Task: estimate the PBEsol on r2SCAN+rVV10 geometries result for a substrate-free GeO2 film (tetragonal rutile, P42/mnm) with (110) orientation and 6 layers of cations (2×1 in-plane supercell, bare slab, 2 Y replacing Ge plus 1 O vacancy in a 36 Å² cell, dopants in the topmost cation layer) (remark: not checked against measurements).
Answer: solution energy (taking up bixbyite Y2O3 and giving off rutile GeO2) -0.005 eV per Y and Δ(E_vac,near − E_vac,far) on doping (faces near to and far from the dopants) -0.55 eV

Q: What does RPBE give for a C dangling bond (backed by three Si) near the interface of SiO2 on 4H-SiC(1-100) (1.2 Å into the 4H-SiC from interface 2, total charge 0, reaction: C• + H2 → C-H + H) (remark: one path at one site in one model; the same calculation in HSE06 missed its lab check)?
A: The activation energy of the forward reaction is 1.01 eV, the reverse activation energy is 0.57 eV and the reaction energy is 0.44 eV.